Calculated properties

DFT-r2SCAN predicts that monoclinic MgSn2F6 in P21/c, #14 has an electron DOS mass m_de of 2.0 mₑ, a CB effective density of states at 300 K of 7.3e+19 cm^-3, a CB1–CB2 separation of 0.00 eV, a hole effective mass m_h* of 3.4 mₑ, a valence-band density-of-states effective mass of 6.5 mₑ and an effective valence band density of states (300 K) of 4.2e+20 cm^-3.
r2SCAN+rVV10 predicts that triclinic C24H20I2N4O10 in P-1, #2 has an electron DOS mass m_de of 7.1 mₑ, a CB effective density of states at 300 K of 4.8e+20 cm^-3, a CB1–CB2 separation of 0.03 eV, a hole effective mass m_h* of 1.4 mₑ, a valence-band density-of-states effective mass of 5.9 mₑ and an effective valence band density of states (300 K) of 3.6e+20 cm^-3.
r2SCAN+rVV10 gives monoclinic Cs2BeBr4 in P21/m, #11 an electron DOS mass m_de of 0.36 mₑ, a CB effective density of states at 300 K of 5.4e+18 cm^-3, a CB1–CB2 separation of 0.66 eV, a hole effective mass m_h* of 1.6 mₑ, a valence-band density-of-states effective mass of 3.2 mₑ and an effective valence band density of states (300 K) of 1.4e+20 cm^-3.
r2SCAN+rVV10 predicts that C12H14Cl2N2Sn in P21/c has an electron DOS mass m_de of 5.8 mₑ, a CB effective density of states at 300 K of 3.5e+20 cm^-3, a CB1–CB2 separation of 0.00 eV, a hole effective mass m_h* of 7.8 mₑ, a valence-band density-of-states effective mass of 8.5 mₑ and an effective valence band density of states (300 K) of 6.2e+20 cm^-3.
DFT-r2SCAN gives orthorhombic MgRh2O4 in Pnma, #62 an electron DOS mass m_de of 1.6 mₑ, a CB effective density of states at 300 K of 5.1e+19 cm^-3, a CB1–CB2 separation of 0.23 eV, a hole effective mass m_h* of 7.8 mₑ, a valence-band density-of-states effective mass of 17 mₑ and an effective valence band density of states (300 K) of 1.8e+21 cm^-3.
r2SCAN+rVV10 gives trigonal MgCr2S4 in P-3m1, #164 an electron DOS mass m_de of 4.6 mₑ, a CB effective density of states at 300 K of 2.5e+20 cm^-3, an energy difference from the first conduction band to the next with the same spin of 0.00 eV, an energy offset to the CBM of the other spin channel of 0.45 eV, a hole effective mass m_h* of 1.8 mₑ and a valence-band density-of-states effective mass of 3.3 mₑ.
DFT-r2SCAN gives monoclinic AgBi3O6 in P21/c, #14 an electron DOS mass m_de of 1.9 mₑ, a CB effective density of states at 300 K of 6.3e+19 cm^-3, a CB1–CB2 separation of 0.27 eV, a hole effective mass m_h* of 4.6 mₑ, a valence-band density-of-states effective mass of 8.9 mₑ and an effective valence band density of states (300 K) of 6.7e+20 cm^-3.
DFT-r2SCAN gives rhombohedral Li2TlPuO6 in R3, #146 an electron DOS mass m_de of 1.2 mₑ, a CB effective density of states at 300 K of 3.1e+19 cm^-3, an energy difference from the first conduction band to the next with the same spin of 0.53 eV, a hole effective mass m_h* of 2.3 mₑ, a valence-band density-of-states effective mass of 6.2 mₑ and an effective valence band density of states (300 K) of 3.9e+20 cm^-3.
DFT-r2SCAN predicts that Ba2Al2O5 in Imma has an electron DOS mass m_de of 0.49 mₑ, a CB effective density of states at 300 K of 8.5e+18 cm^-3, a CB1–CB2 separation of 1.65 eV, a hole effective mass m_h* of 2.2 mₑ, a valence-band density-of-states effective mass of 4.3 mₑ and an effective valence band density of states (300 K) of 2.3e+20 cm^-3.
r2SCAN+rVV10 gives monoclinic TlCrHfSe4 in P2/m, #10 an electron DOS mass m_de of 0.87 mₑ, a CB effective density of states at 300 K of 2e+19 cm^-3, an energy difference from the first conduction band to the next with the same spin of 0.08 eV, a hole effective mass m_h* of 0.50 mₑ, a valence-band density-of-states effective mass of 0.93 mₑ and an effective valence band density of states (300 K) of 2.3e+19 cm^-3.
DFT-r2SCAN predicts that monoclinic BaAg2SiF8 in P2/m, #10 has an electron DOS mass m_de of 0.60 mₑ, a CB effective density of states at 300 K of 1.2e+19 cm^-3, a CB1–CB2 separation of 2.35 eV, a hole effective mass m_h* of 11 mₑ, a valence-band density-of-states effective mass of 11 mₑ and an effective valence band density of states (300 K) of 9.7e+20 cm^-3.
DFT-r2SCAN gives rhombohedral NaLiCd2F6 in R3, #146 an electron DOS mass m_de of 0.53 mₑ, a CB effective density of states at 300 K of 9.6e+18 cm^-3, a CB1–CB2 separation of 4.00 eV, a hole effective mass m_h* of 3.9 mₑ, a valence-band density-of-states effective mass of 13 mₑ and an effective valence band density of states (300 K) of 1.2e+21 cm^-3.
DFT-r2SCAN gives monoclinic CrSbSe in P21/c, #14 an electron DOS mass m_de of 3.8 mₑ, a CB effective density of states at 300 K of 1.8e+20 cm^-3, an energy difference from the first conduction band to the next with the same spin of 0.00 eV, a hole effective mass m_h* of 0.37 mₑ, a valence-band density-of-states effective mass of 0.71 mₑ and an effective valence band density of states (300 K) of 1.5e+19 cm^-3.
DFT-r2SCAN predicts that orthorhombic NaAgSe in Pnma, #62 has an electron DOS mass m_de of 0.11 mₑ, a CB effective density of states at 300 K of 9.3e+17 cm^-3, a CB1–CB2 separation of 1.47 eV, a hole effective mass m_h* of 0.55 mₑ, a valence-band density-of-states effective mass of 1.1 mₑ and an effective valence band density of states (300 K) of 2.9e+19 cm^-3.
DFT-r2SCAN gives gamma-BiB3O6 an electron DOS mass m_de of 3.2 mₑ, a CB effective density of states at 300 K of 1.4e+20 cm^-3, a CB1–CB2 separation of 0.10 eV, a hole effective mass m_h* of 2.7 mₑ, a valence-band density-of-states effective mass of 4.7 mₑ and an effective valence band density of states (300 K) of 2.5e+20 cm^-3.
DFT-r2SCAN predicts that trigonal UB12H12 in P31c, #159 has an electron DOS mass m_de of 11 mₑ, a CB effective density of states at 300 K of 9.3e+20 cm^-3, an energy difference from the first conduction band to the next with the same spin of 0.00 eV, a hole effective mass m_h* of 11 mₑ, a valence-band density-of-states effective mass of 9.9 mₑ and an effective valence band density of states (300 K) of 7.8e+20 cm^-3.